Cu4TiS4 [I-42m] was studied in DFT-r2SCAN, where its ρ equals 4.62 g/cm3, its formation energy with respect to competing phases equals -51 meV per atom and its cohesive energy of the solid equals 4.29 eV per atom.
Within optB86b-vdW, ZrTe3 [P2_1/m] is found to have a ρ of 6.78 g/cm3, a formation energy with respect to competing phases of -28 meV per atom and a DOS at the Fermi level of 0.32 per eV per atom. In experiments on ZrTe3 (P21/m), the density is 6970 kg/m³.
NaTa3O8 [Ibam] was studied in DFT-r2SCAN, where its ρ equals 8.70 g/cm3, its formation energy with respect to competing phases equals 8 meV per atom and its cohesive energy of the solid equals 6.99 eV per atom.
Ta2Ni3Ru3 [Pmmm] was studied in DFT-r2SCAN, where its ρ equals 13.13 g/cm3, its formation energy with respect to competing phases equals 10 meV per atom, its cohesive energy of the solid equals 6.39 eV per atom and its DOS at the Fermi level equals 0.68 per eV per atom.
CeNi2Zn [P63/mmc] was studied in DFT-r2SCAN, where its ρ equals 8.67 g/cm3, its formation energy with respect to competing phases equals 47 meV per atom, its cohesive energy of the solid equals 4.01 eV per atom and its DOS at the Fermi level equals 0.93 per eV per atom.
Within r2SCAN+rVV10, PbMg(BO3)2 [R-3] is found to have a ρ of 5.77 g/cm3, a formation energy with respect to competing phases of -19 meV per atom and a cohesive energy of the solid of 5.76 eV per atom.
CaMg6Ga2 [C2/m] was studied in DFT-r2SCAN, where its ρ equals 2.53 g/cm3, its formation energy with respect to competing phases equals 109 meV per atom, its cohesive energy of the solid equals 2.10 eV per atom and its DOS at the Fermi level equals 0.38 per eV per atom.
Within r2SCAN+D4, Bi3AsTe6 [R3m] is found to have a ρ of 7.26 g/cm3 and a formation energy with respect to competing phases of 22 meV per atom.
LuY15Ge16O56 [R-3m] was studied in DFT-r2SCAN, where its ρ equals 6.09 g/cm3, its formation energy with respect to competing phases equals 0 meV per atom and its cohesive energy of the solid equals 6.12 eV per atom.
Within r2SCAN+U, orthorhombic Ni4Nb2O9 [Pbcn] is found to have a ρ of 5.90 g/cm3 and a formation energy with respect to competing phases of 12 meV per atom.
Hf2ZrGe2 [Cmmm] was studied in DFT-r2SCAN, where its ρ equals 10.37 g/cm3, its formation energy with respect to competing phases equals 4 meV per atom, its cohesive energy of the solid equals 6.04 eV per atom and its DOS at the Fermi level equals 0.66 per eV per atom.
Within DFT-r2SCAN, Co2AlB2 [Cmmm] is found to have a ρ of 6.25 g/cm3, a formation energy with respect to competing phases of 69 meV per atom, a cohesive energy of the solid of 5.35 eV per atom and a DOS at the Fermi level of 0.36 per eV per atom.
MgIn2S4 [P4_122] was studied in r2SCAN+rVV10, where its ρ equals 4.12 g/cm3, its formation energy with respect to competing phases equals -6 meV per atom and its cohesive energy of the solid equals 3.83 eV per atom. Experimentally, MgIn2S4 (spinel, Fd-3m) has a density of 4.132 g/cm³ (X-ray density).
Within DFT-r2SCAN, V8N [P4_2/mnm] is found to have a ρ of 6.28 g/cm3, a formation energy with respect to competing phases of -13 meV per atom, a cohesive energy of the solid of 5.07 eV per atom and a DOS at the Fermi level of 0.95 per eV per atom.
ZnAlON [Pmc2_1] was studied in DFT-r2SCAN, where its ρ equals 4.61 g/cm3, its formation energy with respect to competing phases equals -10 meV per atom and its cohesive energy of the solid equals 4.86 eV per atom.
Within r2SCAN+rVV10, CdSnSbP [Cc] is found to have a ρ of 5.42 g/cm3, a formation energy with respect to competing phases of 20 meV per atom and a cohesive energy of the solid of 2.87 eV per atom.